| formula | space group | system | method | remark | largest spin moment on one atom [μB] |
|---|---|---|---|---|---|
| NaSr₂Fe₂N₃ | Cc | - | r2SCAN | - | 2.727 |
| SrCo2O3 | Cmmm | - | r2SCAN+SOC | doubtful | 1.369 |
| K₂MnGeF₆ | R3̄ | +2% (0001) biaxial strain | DD-RSH-CAM | - | 4.720 |
| Zn₂VSe₄ | I4̄ | -1.2% (001) biaxial strain | HSE06 | - | 1.204 |